Simulation summary

LDA gives CaO6V2 (space group C2/m) (remark: of the electrons alone, at long wavelengths) a refraction index of 2.06 and an optical birefringence of 0.262.

PBE+U gives trirutile CoO6Ta2 (remark: of the electrons alone, at long wavelengths) a refraction index of 2.39 and an optical birefringence of 0.0802.